Formula & Symmetry & Case & Method & Remark & Formation enthalpy [eV] \\
\hline
rock-salt ClNa & - & neutral Na vacancy defect (Vac_Na), supercell of 32 atoms, under sodium-rich conditions & PBEsol+D3(BJ) & - & 5.4 \\
HfSnSe2Te2 & Pm & neutral Se vacancy (next to 1 Hf and 2 Sn), 24-atom cell, from the pure elements & rev-vdW-DF2 & doubtful: it includes the strain energy of another functional's geometry & 1.2 \\
AsGa2P & R3m, #160 & neutral P vacancy defect (Vac_P) (site 1 of 2), 32-atom cell, μ_i = μ_i(pure element) & DFT-LDA & - & 3.2 \\
C2HfZr & R-3m, #166 & neutral Hf vacancy defect (Vac_Hf), 28-atom cell, μ_i = μ_i(pure element) & DFT (PBE) & doubtful: it includes the strain energy of another functional's geometry & 9.5 \\
Ge4S2SeTe & Pm, #6 & neutral Ge vacancy defect (Vac_Ge) (site 1 of 4), 32-atom cell, μ_i = μ_i(pure element) & r2SCAN+rVV10 & doubtful: it includes the strain energy of another functional's geometry & 1.1 \\
Ga7AlP2As6 & R3 & neutral Al-on-Ga antisite (site 2 of 3), 32-atom cell, from the pure elements & DFT (PBEsol) & - & -0.3 \\
Cd2SSe & P-4m2, #115 & neutral Se antisite on the Cd site (Se_Cd), 32-atom cell, μ_i = μ_i(pure element) & r2SCAN meta-GGA & - & 3.2 \\
GeSi3Ti4 & P2/m, #10 & neutral Ti antisite on the Si site (Ti_Si) (site 2 of 3), 32-atom cell, μ_i = μ_i(pure element) & DFT-LDA & doubtful: it includes the strain energy of another functional's geometry & 0.6 \\
LaN4Y3 & Cmmm, #65 & neutral Y self-interstitial (Y_i), 32-atom cell, μ_i = μ_i(pure element) & DFT-LDA & doubtful: it includes the strain energy of another functional's geometry & 3.8 \\
In2GaAlSb4 & R3m & neutral In-on-Sb antisite (next to 1 Ga and 3 In), 32-atom cell, from the pure elements & DFT-LDA & doubtful: it includes the strain energy of another functional's geometry & 1.1 \\
1T-SnSe2 & P-3m1 & neutral Sn-on-Se antisite, 27-atom cell, Se-rich & r2SCAN+D3(BJ) & - & 3.6 \\
LaNaO8W2 & C2, #5 & neutral W vacancy defect (Vac_W) (site 1 of 2), 24-atom cell, μ_i = μ_i(pure element) & r2SCAN meta-GGA & doubtful & 12.4 \\
cubic Laves phase Al2Ce & - & neutral Ce antisite on the Al site (Ce_Al), supercell of 24 atoms, under aluminum-rich conditions & PET-OMat-S (machine-learned potential) & - & 3.3 \\
Al2AsP & R3m, #160 & neutral P vacancy defect (Vac_P), 28-atom supercell under -1% (0001) biaxial strain ({111} of the parent cubic lattice), pure-element chemical potentials & MACE-MPA-0 (machine-learned potential) & - & 3.6 \\
BN & P-6m2, #187 & neutral B vacancy defect (Vac_B) (site 2 of 2), supercell of 36 atoms, under nitrogen-rich conditions & rev-vdW-DF2 & - & 7.3 \\
GeTiY & P4/nmm, #129 & neutral Y antisite on the Ti site (Y_Ti), 24-atom cell, μ_i = μ_i(pure element) & optB88-vdW & doubtful: it includes the strain energy of another functional's geometry & 0.9 \\
NbO5Ta & Pm, #6 & neutral Ta vacancy defect (Vac_Ta), 28-atom cell, μ_i = μ_i(pure element) & DFT (PBE) & - & 16.8 \\
HfO8Ti2Zr & C222, #21 & neutral Hf antisite on the Ti site (Hf_Ti), 36-atom cell, μ_i = μ_i(pure element) & r2SCAN meta-GGA & doubtful: it includes the strain energy of another functional's geometry & -1.2 \\
Ni3PtSi4 & Pm, #6 & neutral Pt antisite on the Ni site (Pt_Ni) (site 2 of 3), 32-atom cell, μ_i = μ_i(pure element) & MACE-MPA-0 (machine-learned potential) & - & -0.2 \\
Ge2Si & I-4m2, #119 & neutral Ge vacancy defect (Vac_Ge) (next to 4 Si), supercell of 30 atoms, under silicon-rich conditions & DFT (PBEsol) & doubtful: it includes the strain energy of another functional's geometry & 3.7 \\
Mo4SSe7 & P3m1, #156 & neutral Mo vacancy defect (Vac_Mo) (site 1 of 4), 36-atom cell, μ_i = μ_i(pure element) & DFT-LDA & doubtful: it includes the strain energy of another functional's geometry & 5.5 \\
As2Nb & I4/mmm, #139 & neutral As antisite on the Nb site (As_Nb), supercell of 27 atoms, under niobium-rich conditions & PET-MAD-S 1.6 (machine-learned potential) & doubtful: it includes the strain energy of another functional's geometry & 4.4 \\
β-Mn2O7V2 & C2/m, #12 & neutral O vacancy defect (Va_O) (2-fold site), 33-atom cell, μ_i = μ_i(pure element) & DFT (PBE) & - & 4.0 \\
As3GaIn2 & P3m1, #156 & neutral As antisite on the Ga site (As_Ga), 24-atom cell, μ_i = μ_i(pure element) & PET-MAD-S 1.6 (machine-learned potential) & - & 1.8 \\
BiSb3SeTe5 & Cm, #8 & neutral Sb antisite on the Te site (Sb_Te) (site 2 of 5), 30-atom cell, μ_i = μ_i(pure element) & PBE+D3 & doubtful: it includes the strain energy of another functional's geometry & 0.6 \\
As2In3Sb & P3m1, #156 & neutral In antisite on the Sb site (In_Sb), 24-atom cell, μ_i = μ_i(pure element) & MACE-MPA-0+D3(BJ) (machine-learned potential) & - & 1.0 \\
N3Nb2Ta & Amm2, #38 & neutral Ta vacancy defect (Vac_Ta), 30-atom cell, μ_i = μ_i(pure element) & DFT (PBEsol) & - & 3.6 \\
Al2N7Sc5 & C2/m, #12 & neutral N vacancy defect (Vac_N) (site 2 of 4), 42-atom cell, μ_i = μ_i(pure element) & MACE-MPA-0 (machine-learned potential) & - & 2.9 \\
Ge3Si & P-6m2, #187 & neutral Ge vacancy defect (Vac_Ge) (site 3 of 3), supercell of 32 atoms, under germanium-rich conditions & DFT (PBEsol) & - & 2.1 \\
Rh3Si2 & P-3m1, #164 & neutral Rh vacancy defect (Vac_Rh) (11-fold site), (0001) biaxial strain ε = -1%, 30-atom cell, Si-rich limit & rev-vdW-DF2 & doubtful: it includes the strain energy of another functional's geometry & 0.9 \\
O6Pb2TiZr & P4mm, #99 & neutral O vacancy defect (Vac_O) (next to 1 Ti), 30-atom cell, μ_i = μ_i(pure element) & DFT-LDA & - & 4.8 \\
MgCdTe2 & P3m1 & neutral Cd vacancy, 36-atom cell, from the pure elements & DFT (PBEsol) & - & 2.8 \\